First-principles data

crystal & case & theory & remark & indium-115 quadrupolar coupling C_Q [MHz] \\
\hline
melt-quenched amorphous InGaZnO$_4$ (quench rate 3 K/ps) & In atom (bonded to 6 O; 3.61 Å from the defect) at an O vacancy (charge +2; the missing O was bonded to 2 Ga and 2 Zn; nearest metals Ga at 2.1 Å, Zn at 2.2 Å, Zn at 2.3 Å, Ga at 2.3 Å and In at 3.4 Å) & LAK on r²SCAN geometries & such values missed their lab check, which had only other elements; a learned potential made the glass; the sign means little, as η is near 1 & 215 \\